crystal	symmetry	case	method	remark	result
SnTiSSe3	Pm, #6	-	rVV10	-	ΔEf -0.71 eV/atom
ZnMnSi	P4/nmm, #129	-	rVV10	not the ground state	ΔEf -0.09 eV/atom
NbVO5	Cc, #9	-	r2SCAN	-	ΔEf -2.70 eV/atom
Hg3Zn4S3Te4	R3m	-	Stillinger-Weber (force field)	-	shear modulus (VRH average) 22.20 GPa; Hill Young's modulus EH 60.25 GPa; elastic constant C11 106.2 GPa; elastic constant C12 57.95 GPa; elastic constant C13 51.06 GPa; elastic constant C33 101.1 GPa
C4H8Cl2N8Zn	P2_1/c, #14	at 3 GPa	DD-RSH-CAM	-	computed bandgap 7.59 eV
Ni3AuSn2	P3m1	-	PBEsol	-	ΔEf -0.17 eV/atom
MgSnCSe	Aem2	-	SCAN	doubtful: it includes the strain energy of another functional's geometry	energy relative to the ordered I212121 structure 51.78 meV/atom
ordered AgAl0.25Ga0.75Se2	C2, #5	-	PBEsol	-	average electron effective mass 0.06 m_0
WGe2	I4/mmm, #139	-	LAK	-	mean density of states in a window of roughly ±0.2 eV centred on EF 0.151 states/eV per atom; average vF 4.824 10⁵ m/s
Pd5PbAs	P4/mmm, #123	-2.4% (001) biaxial strain	AM05	-	computed bandgap 0.00 eV
Mg4S2I3Br	Cm	-	rVV10	-	hole effective mass mh* harmonically averaged over directions 0.543 m_0; shear modulus (VRH average) 14.70 GPa; Hill Young's modulus EH 37.67 GPa; νH 0.281
Ti3Ni4Ge2Si2	Immm, #71	+2% (001) biaxial strain	r2SCAN	-	mean density of states in a window of roughly ±0.4 eV centred on EF 0.507 states/eV per atom; energy relative to the unstrained structure 11.28 meV/atom; mean in-plane stress (negative in compression) 6.747 GPa